DFT results

1. amorphous oxide of In and Zn in the atomic ratio 1:1, In atom (with a share of the trapped electrons; neighbours O at 2.18, 2.26, 2.26, 2.34 and 2.43 Å; nearest metal In at 2.80 Å; 2.59 Å from the defect) at interstitial H (charge -1; as a hydroxyl; nearest metals In at 2.6 Å, In at 2.6 Å, Zn at 2.7 Å, In at 2.7 Å and Zn at 2.7 Å): DFT-r2SCAN (remark: such values missed their lab check, which had only other elements; a learned potential made the glass; the structure isn't a minimum in HSE06; it may ionize in a larger cell; metals trap two of the electrons, and in HSE06 such forms are almost never as stable as charge +1; includes a lasting rearrangement of the glass) quadrupole coupling C_Q of ¹¹⁵In 284 MHz, field-gradient asymmetry η 0.21
2. amorphous In-Ga-Zn-O (In:Ga:Zn = 10:1:1), In atom (bonded to 5 O at 2.08 to 2.17 Å), pristine, quenched model 4: r2SCAN with semicore states (remark: such values missed their lab check, which had only other elements; a learned potential made the glass) quadrupole coupling C_Q of ¹¹⁵In 210 MHz
3. low-density amorphous structure of InGaZnO₄ at 5.53 grams per cubic centimetre, In atom (bonded to 5 O; 3.59 Å from the defect) at an O vacancy holding two H (charge 0; as two H on metals; the missing O was bonded to 2 In and 1 Zn; nearest metals In at 2.0 Å, Zn at 2.1 Å, In at 2.1 Å, Zn at 3.6 Å and Zn at 3.6 Å): HSE06 on r2SCAN geometries (remark: such values missed their lab check, which had only other elements; a learned potential made the glass; the sign means little, as η is near 1) quadrupole coupling C_Q of ¹¹⁵In 53 MHz
4. amorphous In₂O₃ (a-In₂O₃), In atom (bonded to 6 O at 2.07 to 2.27 Å), pristine, quenched model 3: LAK on r2SCAN geometries (remark: such values missed their lab check, which had only other elements; a learned potential made the glass) quadrupole coupling C_Q of ¹¹⁵In -146 MHz
5. amorphous In-Ga-Zn-O (In:Ga:Zn = 3:1:2), In atom (bonded to 6 O at 2.12 to 2.38 Å), pristine, quenched model 2: r2SCAN with semicore states (remark: such values missed their lab check, which had only other elements; a learned potential made the glass) quadrupole coupling C_Q of ¹¹⁵In 219 MHz
6. amorphous In-Ga oxide (In:Ga = 1:1), In atom (bonded to 5 O and 1 H; to 5 O without the defect; 1.92 Å from the defect) at interstitial H (charge -1; as H on metal; nearest metals Ga at 1.6 Å, In at 1.9 Å, Ga at 2.7 Å, In at 2.9 Å and Ga at 3.0 Å): DFT-r2SCAN (remark: such values missed their lab check, which had only other elements; a learned potential made the glass; usually not the lowest form at this charge) quadrupole coupling C_Q of ¹¹⁵In -272 MHz, field-gradient asymmetry η 0.86
7. amorphous In-Ga-Zn-O (In:Ga:Zn = 2:1:1), In atom (bonded to 5 O at 2.06 to 2.22 Å), pristine, quenched model 7: LAK on r2SCAN geometries (remark: such values missed their lab check, which had only other elements; a learned potential made the glass) quadrupole coupling C_Q of ¹¹⁵In -158 MHz
8. amorphous In-Ga-Zn-O (In:Ga:Zn = 3:1:1), In atom (bonded to 5 O; 3.83 Å from the defect) at an O vacancy (charge 0; the missing O was bonded to 3 In and 1 Ga; nearest metals In at 2.1 Å, In at 2.1 Å, Ga at 2.2 Å, In at 2.4 Å and In at 2.6 Å): HSE06 on r2SCAN geometries (remark: such values missed their lab check, which had only other elements; a learned potential made the glass; it may ionize in a larger cell) quadrupole coupling C_Q of ¹¹⁵In 211 MHz
9. amorphous In-Ga-Zn oxide (In:Ga:Zn = 2:2:1), In atom (bonded to 6 O at 2.11 to 2.28 Å), defect-free, quenched sample 3: r2SCAN with semicore states (remark: such values missed their lab check, which had only other elements; a learned potential made the glass) quadrupole coupling C_Q of ¹¹⁵In 122 MHz
10. amorphous oxide of In and Zn in the atomic ratio 5:1, In atom (bonded to 6 O at 2.08 to 2.31 Å), pristine, quenched model 1: HSE06 on r2SCAN geometries (remark: such values missed their lab check, which had only other elements; a learned potential made the glass) quadrupole coupling C_Q of ¹¹⁵In 219 MHz
11. amorphous In-Ga-Zn-O (In:Ga:Zn = 4:1:1), In atom (bonded to 5 O; 3.82 Å from the defect) at an O vacancy (charge 0; the missing O was bonded to 4 In; nearest metals In at 1.7 Å, In at 1.9 Å, In at 2.4 Å, In at 2.7 Å and In at 3.5 Å): DFT-r2SCAN (remark: such values missed their lab check, which had only other elements; a learned potential made the glass) quadrupole coupling C_Q of ¹¹⁵In -119 MHz, field-gradient asymmetry η 0.88
12. amorphous In-Ga oxide (In:Ga = 2:1), In atom (bonded to 6 O; 3.80 Å from the defect) at interstitial H (charge +1; as a hydroxyl; nearest metals In at 2.4 Å, In at 2.6 Å, In at 2.7 Å, In at 2.7 Å and Ga at 2.9 Å): HSE06 on r2SCAN geometries (remark: such values missed their lab check, which had only other elements; a learned potential made the glass) quadrupole coupling C_Q of ¹¹⁵In 216 MHz
13. amorphous In-Ga-Zn-O (In:Ga:Zn = 1:4:1), In atom (bonded to 5 O; to 6 O without the defect; 3.17 Å from the defect) at interstitial H (charge -1; as a hydroxyl; nearest metals Ga at 2.6 Å, In at 2.7 Å, In at 2.8 Å, In at 2.9 Å and Zn at 2.9 Å): HSE06 on r2SCAN geometries (remark: such values missed their lab check, which had only other elements; a learned potential made the glass; metals trap two of the electrons, and in HSE06 such forms are almost never as stable as charge +1; includes a lasting rearrangement of the glass) quadrupole coupling C_Q of ¹¹⁵In -157 MHz
14. amorphous In-Ga-Zn oxide (In:Ga:Zn = 5:1:6), In atom (bonded to 6 O at 2.18 to 2.24 Å), defect-free, quenched sample 2: HSE06 on r2SCAN geometries (remark: such values missed their lab check, which had only other elements; a learned potential made the glass) quadrupole coupling C_Q of ¹¹⁵In 121 MHz